First-principles data

compound; symmetry; theory; hole conductivity effective mass (directional harmonic mean) [mₑ]
BaCaSeTe; P21/m; GGA-PBEsol; 0.375